First-principles data

Task: estimate the LAK on r²SCAN geometries result for an O atom (bonded to 1 In and 3 Zn; 2.69 Å from the defect) at an O vacancy holding two H (charge +2; as one H on metal and a hydroxyl; the missing O was bonded to 2 In, 1 Ga and 1 Zn; nearest metals Ga at 1.7 Å, Zn at 2.2 Å, In at 2.3 Å, In at 2.3 Å and In at 3.7 Å) in InGaZnO4 quenched into the amorphous state at 270 K ps⁻¹ (remark: such values missed their lab check; a learned potential made the glass).
Answer: ¹⁷O quadrupolar coupling constant C_Q 2.93 MHz